| crystal | symmetry | system | method | work function [eV] |
|---|---|---|---|---|
| Y2BiTe | R-3m | (11-20) surface, 6.6 Å film | SG4 | 3.3 |
| Sr3CaZn2 | - | (110) thin film, thickness ≈ 8 Å, Y substituted for the outermost Ca | PBEsol | 2.8 |
| TaRu | - | (010) thin film, thickness ≈ 10 Å, Ni substituted for the outermost Ru | PBEsol | 5.0 |
| BaAu2Ga2(100) surface | I4/mmm | 9.1-Å-thick slab | MGGAC | 3.6 |
| NiCu | - | (001) thin film, ~8 Å slab cut parallel to the {10-11} planes of the hexagonal parent structure | PBEsol | 4.5 |
| ScNi3Ga2(10-10) surface | P63/mmc | 7.0-Å-thick slab | HSE06 | 4.5 |
| Nb3C2(0001) surface | R-3c | 12.5-Å-thick slab | HSE06 | 4.7 |
| CaAu3Zn3(0001) surface | P63/m | 8.4-Å-thick slab | PBEsol | 3.7 |